| compound | space group | system | method | remark | result |
|---|---|---|---|---|---|
| rock-salt PbSe | Fm-3m | interstitial Na | r2SCAN+rVV10 | - | distance from the Na atom to its nearest neighbour, Se (charge +1) 2.75 Å |
| a-Ga-Zn-O (cation ratio Ga:Zn = 5:1) | - | Ga atom (bonded to 5 O; 3.50 Å from the defect) at an O vacancy (charge 0; the missing O was bonded to 3 Ga; nearest metals Ga at 1.3 Å, Ga at 1.4 Å, Ga at 3.0 Å, Ga at 3.2 Å and Ga at 3.5 Å) | HSE06 on r2SCAN geometries | such values missed their lab check; a learned potential made the glass; includes a lasting rearrangement of the glass | quadrupole coupling C_Q of ⁷¹Ga 10.7 MHz |
| amorphous oxide with a metal composition of In:Ga:Zn = 3:2:1 | - | O atom (neighbours Ga at 1.90 Å (which has 5 O), Zn at 1.99 Å (5 O), In at 2.10 Å (6 O); 2.47 Å from the defect) at an O vacancy (charge 0; the missing O was bonded to 1 In and 2 Ga; nearest metals Ga at 1.5 Å, Ga at 1.7 Å, In at 2.7 Å, Ga at 3.3 Å and Zn at 3.6 Å), broadening of 1 eV, energy axis shifted so the ZnO peak matches experiment | r2SCAN with a full core hole | not checked against measurements; a learned potential made the glass | peak cross-section of the O K-edge absorption (1st of 2 peaks) 1.20 Mb; peak cross-section of the O K-edge absorption (2nd of 2 peaks) 0.72 Mb |
| amorphous Al2O3 on amorphous InGaZn4O7 | - | O atom (bonded to 2 Zn at 1.89 to 1.96 Å and 1 In at 2.01 Å; 4.7 Å from the defect's centre; 6.3 Å into the amorphous InGaZn4O7 from the interface) at N on O's site with added H (charge 0; 6.8 Å into the amorphous InGaZn4O7 from the interface) in a stack | r2SCAN ΔSCF on HSE06 geometries | atoms' shifts narrowly missed their lab check; one small model of the interface; includes a wider rearrangement of the stack | core-level O 1s binding-energy shift (relative to the same atom without the defect) -0.17 eV |
| LaAlO$_3$ (amorphous) | - | reaction Al-O + H2 → Al-H + H-O of one molecule with one Al-O bond, averaged over 3 representative bonds | rev-vdW-DF2 on r2SCAN+rVV10 geometries | the same calculation in r2SCAN+rVV10 missed its lab check on reaction energies; a learned potential made the glass; the search is unsure in glasses with a metal; many such bonds gave no path; at some sites the attacked bond doesn't fully break | reaction energy (from the free gas and the empty glass, negative if favourable) 1.68 eV |
| ceric oxide | Fm$\bar{3}$m | fluorite, sheared on the (001) plane in the [100] direction, all other stresses relaxed to zero | r2SCAN meta-GGA | past the first instability in r2SCAN | lowest phonon frequency (over a small supercell's wavevectors without the translations, negative if imaginary, at 28% shear strain) -1.65 THz; lowest phonon frequency (over a small supercell's wavevectors without the translations, negative if imaginary, at 31.5% shear strain) -3.01 THz; lowest phonon frequency (over a small supercell's wavevectors without the translations, negative if imaginary, at 35% shear strain) -3.88 THz; lowest phonon frequency (over a small supercell's wavevectors without the translations, negative if imaginary, at 38.5% shear strain) -4.49 THz |
| amorphous oxide with a metal composition of In:Ga:Zn = 4:2:3 | - | O atom (bonded to 3 In and 1 Zn; 2.56 Å from the defect) at an O vacancy with one H 3.5 Å away (charge -1; as H on metal; the missing O was bonded to 3 In and 1 Zn; the metals nearest to the vacant site are In at 1.9 Å, In at 2.2 Å, In at 2.2 Å, In at 2.4 Å and Zn at 2.9 Å) | LAK on r2SCAN geometries | such values missed their lab check; a learned potential made the glass; it may ionize in a larger cell; metals trap two of the electrons, and in HSE06 such forms are almost never as stable as charge +1; the sign means little, as η is near 1 | quadrupole coupling C_Q of ¹⁷O -2.88 MHz |
| Zr substituting for Cu at the (211) twin boundary in θ-CuAl2 | - | substituting on the most open Cu site, one solute atom per 0.74 nm² | r2SCAN meta-GGA | not checked against measurements; the solute has traded sites with a host atom; the solute relaxes over 1 Å off that site | segregation energy from a substitutional site in bulk CuAl2 (negative if bound) -1.99 eV |
| the reaction AlH(CH3)2* → Al(CH3)2* + H* on Al/Ir-terminated IrAl(110) precovered with 7.8 Cl per nm² | - | 1.02 nm² cell | optB88-vdW//rev-vdW-DF2 | the same calculation in rev-vdW-DF2 missed its lab check on clean surfaces' barriers; the saddle has no imaginary mode on a rigid slab; the layer rearranges into a higher form than its reference, and a lower one may exist; the saddle is mainly another motion than the bond's breaking | reverse activation barrier from the separately adsorbed products 0.62 eV |
| stibnite diantimony trisulfide | Pnma | Pd at an interstitial site, chemical potentials referenced to the elemental phases | r2SCAN+rVV10 with HSE06 band edges | a lower state may be missing; not checked against measurements | formation energy with Fermi level in mid gap 0.40 eV; most stable charge with Fermi level in mid gap 0.00 e |
| amorphous oxide with a metal composition of In:Ga:Zn = 5:1:3 | - | O atom (of those within 4 Å) whose 1s level changes most at an O vacancy holding one H (charge -1; with two electrons trapped on metals) | HSE06 ΔSCF on r2SCAN geometries | not checked against measurements; a learned potential made the glass; most sites may ionize in a larger cell; most sites are probably less stable than at charge +1 | scatter (1σ) of the core-level O 1s binding-energy shift (over 18 sites) 0.42 eV |
| rutile titanium(IV) oxide | P4$_2$/mnm | Rh on the Ti site, total magnetization (μB): 3 for q = +2, 2 for q = +1 | r2SCAN meta-GGA | depends on the cell's size; such barriers missed their lab check, and real ones can be far lower | classical capture barrier from the configuration-coordinate curves (electron capture at charge +2) 0.90 eV |
| galena (lead monosulfide) | - | Ga on the Pb site, chemical potentials referenced to the elemental phases | r2SCAN+rVV10 with HSE06 band edges | not checked against measurements | formation energy with Fermi level in mid gap 0.49 eV; most stable charge with Fermi level in mid gap 1 e |
| gaseous HfCl3(OtBu) | - | name: (tert-butoxo)trichlorohafnium | binary-encounter-Bethe (BEB) theory on G0W0 levels//ωB97X-D3(BJ) | not checked against measurements | peak total electron-impact ionization cross section 26.8 Å²; electron energy at the peak of the ionization cross section 73 eV |
| aqueous [Ag(C2H3O2)(OH)]⁻ | - | linear, singlet, ligand bound by 1 carboxyl O; ligand, in any protonation state: acetate | B3LYP-D4/C-PCM with no outer waters | - | O-H bond length of the most positive H 0.969 Å; zero-point energy 160.8 kJ/mol; coordination number of Ag 2 |
| Si$_2$Cl$_6$(ads) → 2 SiCl$_3$(ads) on TaSi$_2$(10$\bar{1}$2) (Si-terminated) with a preadsorbed F coverage of 15.7 nm⁻² | - | supercell area of 1.53 nm² | harmonic transition-state theory on RPBE//rev-vdW-DF2 | the surface itself rearranges; the layer rearranges into a lower form than its reference; the layer has a lower arrangement that the search missed; the barrier may be far too high, as the path may not begin at the reactant's lowest pose; counts from the reactant's rearranged layer; the top may be too high, as its layer is in a higher form than the reactant's; the search may have missed a lower arrangement of the layer; may include a further rebuilding of the surface; may be too fast, as any rise to the separated fragments isn't counted; further bonds break past the saddle; the reactant is unbound in this method, so this means little | log10 of the forward rate constant in s⁻¹ (200 °C) -44.8; log10 of the forward rate constant in s⁻¹ (300 °C) -34.8; log10 of the forward rate constant in s⁻¹ (400 °C) -27.8 |
| monoclinic hafnium(IV) oxide | P2$_1$/c | Sn–Sn complex (Sn$_{Hf}$–Sn$_{Hf}$), charge -1, spin 1/2, about C1 symmetry, nucleus: Sn with 6 O at 2.06 to 2.43 Å, part of the defect and with the most spin | r2SCAN on HSE06 geometries | this charge is never the stable one; the isotropic part lacks core polarization | isotropic ¹¹⁹Sn hyperfine coupling a -25720 MHz; axial ¹¹⁹Sn hyperfine coupling b (A∥ = a + 2b) -74.6 MHz |
| gas-phase abstraction Ru(CH2CHCH2)2(cod) + CH3 → Ru(cyclo[CH2CH2CHCHCH2CHCHCH])(CH2CHCH2)2 + CH4 | - | cod: 1,5-cyclooctadiene | r2SCAN-D4//ωB97X-D3(BJ) | the same calculation in ωB97M-V missed its lab check on transition metals' reaction enthalpies | reaction enthalpy at 298 K -35.0 kJ/mol |
| surface reaction Mo(CH$_2$CHCH$_2$)$_4$_ads → Mo(CH$_2$CHCH$_2$)$_3$_ads + CH$_2$CHCH$_2$_ads on Mo(110) with a H precoverage of 11.4 × 10¹⁴ atoms/cm² | - | supercell area of 1.75 nm² | harmonic transition-state theory on optB88-vdW//rev-vdW-DF2 | the same calculation in rev-vdW-DF2 missed its lab check on clean surfaces' barriers; any barrier to entering the layer is left out; may be too fast, as any rise to the separated fragments isn't counted | log10 of the reaction probability per collision from the gas (300 °C, if the layer doesn't block it) -0.1 |
| hydroxylated α-Al$_2$O$_3$(0001) surface (15.3 bridging OH nm⁻²) | - | reaction O-H* + NiCp2 → O-Ni(C5H5)* + CpH (first ligand exchange), 1.37 nm² supercell | r2SCAN+rVV10 | - | zero-point correction to the activation barrier (from the adsorbed state) -0.07 eV; zero-point correction to the transition-state energy (relative to the separated reactants) -0.06 eV; zero-point correction to the adsorption energy before reaction 0.02 eV; zero-point correction to the reaction energy (from the separated reactants to the separated products) -0.08 eV |
| vanadium aluminium carbide | P6$_3$/mmc | interstitial Cd (Cd$_{i}$) diffusion | RPBE on r2SCAN geometries | not checked against measurements | migration barrier (within the (001) plane) 0.32 eV; upper bound on the migration barrier (in all three dimensions) 7.55 eV; solution energy at the highest saddle (against bulk Cd) 4.88 eV |
| bixbyite diindium trioxide | Ia$\bar{3}$ | Tc on the In site, charge +2, spin 1, on the In site with 6 O at a mean 2.19 Å, about C2 symmetry, nucleus: In with 6 O at 2.10 to 2.32 Å, 3.87 Å from the atom with the most spin, mean of 2 alike | r2SCAN on HSE06 geometries | the isotropic part lacks core polarization | isotropic ¹¹⁵In hyperfine coupling a 13.1 MHz; axial ¹¹⁵In hyperfine coupling b (A∥ = a + 2b) 0.44 MHz |
| sodium-substituted zincblende ZnO with a cation-site dopant fraction of 4.17% balanced by vacancies at 2.08% of the oxygen positions | - | zero external stress, random alloy modelled by one Zn$_{46}$Na$_2$O$_{47}$ SQS | HSE06 on r2SCAN+rVV10 geometries | not checked against measurements | highest filled level relative to the wurtzite phase's (aligned at the anions) 0.01 eV; lowest empty level relative to the wurtzite phase's (aligned at the anions) -0.11 eV |
| zinc-blende InP | F-43m | interstitial H next to interstitial H, charge 0, D2d symmetry | r2SCAN meta-GGA | - | bond length H-H (at the defect, 64-site cell, one k-point) 0.748 Å; net spin moment 0 μB |